According to r2SCAN ΔSCF on r2SCAN+rVV10 geometries, a C atom (bonded to O and 2 C; one of 3 alike) of intact adsorbed Ir(acac)3 on clean Ir(111) (coverage 0.63 per nm²) (remark: not checked against measurements; a charge-transfer final state, so the main line may lie higher) has a core-level C 1s binding-energy shift (relative to C bonded to O and 2 C in gaseous Ir(acac)3, after adding the adsorbate-free surface's work function) of 0.16 eV and a final-state (screening) part of the C 1s shift (relative to C bonded to O and 2 C in gaseous Ir(acac)3, after adding the adsorbate-free surface's work function) of -1.91 eV.